Crystal, Theory, Remark, Common logarithm of the pseudo-unimolecular rate constant in s⁻¹ at 200 °C with the co-reactant at 100 Pa, Common logarithm of the pseudo-unimolecular rate constant in s⁻¹ at 300 °C with the co-reactant at 100 Pa, Common logarithm of the pseudo-unimolecular rate constant in s⁻¹ at 400 °C with the co-reactant at 100 Pa
the gas-phase reaction Si2Cl6 + NH3 → Si(SiCl3)Cl2(NH2) + HCl, transition-state theory on r2SCAN-D4//PBE0-D3(BJ), not checked against measurements; the barrier from the reactants' complex may be much higher, -1.2, -0.6, -0.1